Computed values

r2SCAN+rVV10 run on RaPb3Se4 in Cmmm finished: energy of formation = -1.03 eV/atom
r²SCAN run on Hf3TaV8 in P3m1 finished: energy of formation = 0.00 eV/atom
r²SCAN run on Ti4Sn2C in I4/mmm finished: energy of formation = -0.58 eV/atom
r²SCAN run on CuNpTiS4 in Imma finished: energy of formation = -1.43 eV/atom
r²SCAN run on Ni2PtSb6 in P-31m finished: energy of formation = -0.27 eV/atom
r2SCAN+U+rVV10 run on BaMnIn2I6 in R3 finished: energy of formation = -0.99 eV/atom
r²SCAN run on rubidium germanide in P-43n finished: energy of formation = -0.28 eV/atom
r²SCAN run on CaYMg14 in P-6m2 finished: energy of formation = 0.01 eV/atom